Calculated properties

- ZrCu2Te2S in C2/m, No. 12: DFT-r2SCAN 46 component of the elastic stiffness tensor in Voigt notation 2.0 GPa
- La4Pt3Sn in Pmm2: DFT-r2SCAN 11 component of the elastic stiffness tensor in Voigt notation 106 GPa, 12 component of the elastic stiffness tensor in Voigt notation 67.3 GPa, 13 component of the elastic stiffness tensor in Voigt notation 60.4 GPa, 22 component of the elastic stiffness tensor in Voigt notation 102 GPa, 23 component of the elastic stiffness tensor in Voigt notation 69.8 GPa, 33 component of the elastic stiffness tensor in Voigt notation 105 GPa
- PtNa2O3 in Fddd, No. 70: DFT-r2SCAN 11 component of the elastic stiffness tensor in Voigt notation 172 GPa, 12 component of the elastic stiffness tensor in Voigt notation 61.0 GPa, 13 component of the elastic stiffness tensor in Voigt notation 93.2 GPa, 22 component of the elastic stiffness tensor in Voigt notation 231 GPa, 23 component of the elastic stiffness tensor in Voigt notation 51.6 GPa, 33 component of the elastic stiffness tensor in Voigt notation 230 GPa
- Mn5SnO12 in C2/m: r2SCAN+U+rVV10 11 component of the elastic stiffness tensor in Voigt notation 364 GPa, 12 component of the elastic stiffness tensor in Voigt notation 75.4 GPa, 13 component of the elastic stiffness tensor in Voigt notation 22.4 GPa, 22 component of the elastic stiffness tensor in Voigt notation 364 GPa, 23 component of the elastic stiffness tensor in Voigt notation 22.5 GPa, 33 component of the elastic stiffness tensor in Voigt notation 47.0 GPa
- La2ON in R-3m, No. 166: DFT-r2SCAN 11 component of the elastic stiffness tensor in Voigt notation 222 GPa, 12 component of the elastic stiffness tensor in Voigt notation 85.6 GPa, 13 component of the elastic stiffness tensor in Voigt notation 92.4 GPa, 33 component of the elastic stiffness tensor in Voigt notation 204 GPa, 44 component of the elastic stiffness tensor in Voigt notation 73.5 GPa, 14 component of the elastic stiffness tensor in Voigt notation 9.7 GPa
- Ni3Fe4P6O24 in P-1, No. 2: r2SCAN+U 45 component of the elastic stiffness tensor in Voigt notation -0.6 GPa, 46 component of the elastic stiffness tensor in Voigt notation 2.1 GPa, 56 component of the elastic stiffness tensor in Voigt notation 1.0 GPa
- HfGaAl in Cmmm: DFT-r2SCAN 44 component of the elastic stiffness tensor in Voigt notation 76.0 GPa, 55 component of the elastic stiffness tensor in Voigt notation 96.9 GPa, 66 component of the elastic stiffness tensor in Voigt notation 72.7 GPa
- cobaltic oxide in Pbcn, No. 60: r2SCAN+U 44 component of the elastic stiffness tensor in Voigt notation 222 GPa, 55 component of the elastic stiffness tensor in Voigt notation 149 GPa, 66 component of the elastic stiffness tensor in Voigt notation 165 GPa
- ZnHf5Sb3 in P6_3/mcm, No. 193: DFT-r2SCAN 11 component of the elastic stiffness tensor in Voigt notation 235 GPa, 12 component of the elastic stiffness tensor in Voigt notation 83.2 GPa, 13 component of the elastic stiffness tensor in Voigt notation 64.0 GPa, 33 component of the elastic stiffness tensor in Voigt notation 271 GPa, 44 component of the elastic stiffness tensor in Voigt notation 62.4 GPa
- BiLa4PTe2 in P2/m, No. 10: r2SCAN+rVV10 44 component of the elastic stiffness tensor in Voigt notation 51.9 GPa, 55 component of the elastic stiffness tensor in Voigt notation 49.6 GPa, 66 component of the elastic stiffness tensor in Voigt notation 36.0 GPa, 15 component of the elastic stiffness tensor in Voigt notation -21.2 GPa, 25 component of the elastic stiffness tensor in Voigt notation 22.0 GPa, 35 component of the elastic stiffness tensor in Voigt notation -0.9 GPa
- CuMg2Ca in Cmcm, No. 63: DFT-r2SCAN 44 component of the elastic stiffness tensor in Voigt notation 19.4 GPa, 55 component of the elastic stiffness tensor in Voigt notation 39.6 GPa, 66 component of the elastic stiffness tensor in Voigt notation 29.0 GPa
- CuGa2AsSe2 in Cmc21: DFT-r2SCAN 44 component of the elastic stiffness tensor in Voigt notation 24.6 GPa, 55 component of the elastic stiffness tensor in Voigt notation 26.1 GPa, 66 component of the elastic stiffness tensor in Voigt notation 32.9 GPa
- MnInCrS4 in Imma: DFT-r2SCAN 11 component of the elastic stiffness tensor in Voigt notation 126 GPa, 12 component of the elastic stiffness tensor in Voigt notation 43.8 GPa, 13 component of the elastic stiffness tensor in Voigt notation 59.2 GPa, 22 component of the elastic stiffness tensor in Voigt notation 133 GPa, 23 component of the elastic stiffness tensor in Voigt notation 68.5 GPa, 33 component of the elastic stiffness tensor in Voigt notation 114 GPa
- YNi2Si2 in I4/mmm: DFT-r2SCAN 11 component of the elastic stiffness tensor in Voigt notation 256 GPa, 12 component of the elastic stiffness tensor in Voigt notation 71.2 GPa, 13 component of the elastic stiffness tensor in Voigt notation 105 GPa, 33 component of the elastic stiffness tensor in Voigt notation 241 GPa, 44 component of the elastic stiffness tensor in Voigt notation 91.4 GPa, 66 component of the elastic stiffness tensor in Voigt notation 59.4 GPa
- ZrPd5Sb in P4/mmm: DFT-r2SCAN 11 component of the elastic stiffness tensor in Voigt notation 196 GPa, 12 component of the elastic stiffness tensor in Voigt notation 130 GPa, 13 component of the elastic stiffness tensor in Voigt notation 129 GPa, 33 component of the elastic stiffness tensor in Voigt notation 196 GPa, 44 component of the elastic stiffness tensor in Voigt notation 57.5 GPa, 66 component of the elastic stiffness tensor in Voigt notation 74.8 GPa
- BiPd8Sb2 in P-1, No. 2: DFT-r2SCAN 45 component of the elastic stiffness tensor in Voigt notation -4.7 GPa, 46 component of the elastic stiffness tensor in Voigt notation 0.6 GPa, 56 component of the elastic stiffness tensor in Voigt notation -0.5 GPa